First-principles data

Calculations on Mo2Ni3P (space group R-3m, rhombohedral) (pair: Ni P) with PET-OMATPES, in a cluster expansion on structures that the potential relaxed and DFT didn't yield a disordering temperature by a learned potential's cluster expansion of 1600 K, a temperature of full disorder by a learned potential's cluster expansion of 1790 K, a share of antisites at 1000 K by a learned potential's cluster expansion of 0.1 % and an ordering energy by a learned potential's cluster expansion of 107 meV per atom.